Calculated properties

Compound & Symmetry & System & Theory & Remark & Result \\
\hline
YLuZrP$_3$ & Cmcm, no. 63 & - & PET-OMat-S (machine-learned potential) & - & E$_{form}$ -1.53 eV/atom \\
Ni$_3$Ga$_2$Ge & P-3m1, no. 164 & - & DFT-PBEsol & - & elastic stiffness c33 251.7 GPa; elastic stiffness c44 33.52 GPa; intraband plasma frequency ω$_p$ (isotropic average) 6.073 eV; ab-plane unscreened plasma frequency 6.299 eV; bulk resistivity × MFP, directional mean 9.418 10⁻¹⁶ Ω m²; (ρλ)_ab 8.831 10⁻¹⁶ Ω m² \\
ZnScSe$_2$ & P4/mmm, no. 123 & on the lattice of MgScSe2 & MS1 & - & density of electronic states g(E) within roughly 0.2 eV on either side of the Fermi level 0.410 states/eV per atom; mean Fermi speed 6.471 10⁵ m/s \\
Ca$_2$MgNi$_2$ & Immm, no. 71 & - & PET-OMat-S (machine-learned potential) & - & volume per atom 20.9 Å³/atom \\
Ga$_2$BP$_3$ & Cmc2$_1$, no. 36 & +0.75% uniaxial strain along [010] & MS0 & - & strain energy 0.698 meV/atom; axial stress under uniaxial loading (tensile positive) 1.551 GPa \\
CuInPbTe$_3$Se & P1, no. 1 & on the lattice of CuInSnTe3Se & DFT-r2SCAN & - & ⟨d$_{NN}$⟩ 2.553 angstrom; mean bond length between the Pb site and its 4 nearest neighbours 2.852 angstrom \\
Tl$_3$TeBr & C2/m, no. 12 & - & DFT (LDA) & - & calculated band gap E$_g$ 0.40 eV \\
LaNiSi$_2$ & R-3m, no. 166 & on the lattice of SrNiSi2 & DFT-r2SCAN & - & density of electronic states g(E) within roughly 0.2 eV on either side of the Fermi level 0.382 states/eV per atom; mean Fermi speed 5.692 10⁵ m/s; intraband plasma frequency ω$_p$ (isotropic average) 4.386 eV; ab-plane unscreened plasma frequency 4.647 eV; ħω_p,c 3.809 eV; bulk resistivity × MFP, directional mean 15.64 10⁻¹⁶ Ω m² \\
MnRh2Ga & Fm-3m & +1.5% uniaxial strain along [001], other dimensions held & DFT-HSE06 & without LO-TO splitting & highest optical phonon frequency at Γ 241 1/cm \\
MgSnSeO6 & P312 & - & DFT-PBEsol & - & calculated E$_g$^dir 1.783 eV \\
Ba$_3$Hf$_2$O$_7$ & I4/mmm, no. 139 & - & GW (G₀W₀@r2SCAN) & - & calculated band gap E$_g$ 5.04 eV \\
Si$_5$C & I-4m2, no. 119 & - & mBEEF & - & density of electronic states g(E) within roughly 0.2 eV on either side of the Fermi level 0.027 states/eV per atom \\
fergusonite LaNbO$_4$ & C2/c, no. 15 & - & DFT-PBEsol & - & E$_{form}$ -3.21 eV/atom \\
HfZr$_3$Se$_6$Te$_2$ & P3m1, no. 156 & -0.75% biaxial strain in the (0001) plane & rVV10 & without LO-TO splitting & highest optical phonon frequency at Γ 245 1/cm \\
CsAlSeS & Ama2 & - & rev-vdW-DF2 & - & harmonic mean of the directional hole effective masses 2.959 m_e; ΔE$_{mix}$ vs. Ama2 CsAlS$_2$ and Ama2 CsAlSe$_2$ -8.653 meV/atom \\
Sc$_2$TiGeO$_7$ & Cm, no. 8 & - & DFT-PBEsol & - & Debye temperature Θ$_D$ from the average sound velocity 512.7 K \\
NaCu3S2 & P-3m1 & - & DFT-r2SCAN & - & volume per atom 20.6 Å³/atom \\
Zr4In3 & P6/mmm & - & DFT-PBEsol & - & calculated band gap E$_g$ 0.00 eV \\
HfSn$_2$Se$_5$Te & Cm, no. 8 & - & r2SCAN+rVV10 & without LO-TO splitting & highest optical phonon frequency at Γ 232 1/cm \\
AlB2P3 & P3m1 & +1.5% uniaxial strain along [0001], other dimensions held & HSEsol & - & calculated E$_g$^dir 2.146 eV \\
Na$_4$Br$_3$Cl & Pm-3m, no. 221 & - & PET-MAD-S 1.6 (machine-learned potential) & - & ΔE$_{mix}$ vs. Fm-3m NaBr and Fm-3m NaCl 9.549 meV/atom \\
TaAu$_4$ & I4/m, no. 87 & - & PBEsol+SOC & - & density of electronic states g(E) within roughly 0.2 eV on either side of the Fermi level 0.717 states/eV per atom \\
Ba$_2$OsBiO$_6$ & R-3, no. 148 & -0.75% uniaxial strain along [1-100] & rev-vdW-DF2 & not the ground state; doubtful: the cells may differ in a second way, such as a distortion that only some of them made, so their differences needn't come from the stated change & calculated band gap E$_g$ 0.25 eV \\
SrInSnH & P3m1, no. 156 & - & DFT-HSE06 & - & E$_{form}$ -0.43 eV/atom \\
CdAl2GeN4 & I-42m & - & PET-OMat-S (machine-learned potential) & without LO-TO splitting & highest optical phonon frequency at Γ 695 1/cm \\
Sr$_2$CoZnO$_2$Se$_2$ & P3m1, no. 156 & -1.5% uniaxial strain along [11-20], other dimensions held & BLYP & not the ground state & calculated band gap E$_g$ 0.19 eV \\
gamma-TiCu & - & +3% shear strain between [100] and [001] & DFT-r2SCAN & - & lowest q = 0 optical phonon frequency ν$_{opt}$ (minus sign if imaginary) 174.1 1/cm \\
BaMgZrSe$_4$ & P4/nbm, no. 125 & - & DFT (LDA) & - & calculated E$_g$^dir 2.302 eV \\
Ge$_3$SeTe$_2$ & C2/c, no. 15 & - & MS1 & - & calculated band gap E$_g$ 0.27 eV \\
Sc$_2$TaRu$_3$Si$_3$ & Amm2, no. 38 & - & DFT-PBEsol & - & Debye temperature Θ$_D$ from the average sound velocity 484.9 K \\
PbCd$_3$Se$_2$Te$_2$ & Amm2, no. 38 & - & DFT-PBEsol & - & bulk modulus B$_0$ 39 GPa \\
WV2Si6 & C222 & - & DFT-r2SCAN & - & density of electronic states g(E) within roughly 0.2 eV on either side of the Fermi level 0.419 states/eV per atom; G$_{VRH}$ 170.0 GPa; modulus of elasticity (Hill average) 399.3 GPa; Voigt-Reuss-Hill Poisson ratio ν$_{VRH}$ 0.174; longitudinal sound speed in the polycrystalline material 8.121 km/s; polycrystalline shear wave velocity 5.101 km/s \\